DFT results

| Formula | Method | Remark | Result |
|---|---|---|---|
| HfN/(AlN)_14/GaN stack (ε = −1%, In in channel plane 4) | LDA | planes in order from the GaN | sheet density 46.8 10¹²/cm²; mean barrier height 1.35 eV; least buckling of a nitride plane 0.55 Å; depth of the electron gas 7.30 Å |
| TiN-gated GaN with an 8-monolayer nitride barrier (layer sequence 7×Al, 1×Ga) and In in channel monolayer 3 at strain ε = −2.4% | GGA-PBEsol | planes in order from the GaN | sheet density 15.7 10¹²/cm²; mean barrier height 1.95 eV; least buckling of a nitride plane 0.60 Å; depth of the electron gas 5.78 Å; subband splitting 1.17 eV |
| NbN on nitride planes Al·Al·Al·Al·Al·Al·Al·Al·Al·In·Al·Al on GaN at +0% strain, In in channel plane 3 | LDA | planes in order from the GaN | sheet density 18.1 10¹²/cm²; least buckling of a nitride plane 0.55 Å; depth of the electron gas 5.49 Å; subband splitting 0.956 eV |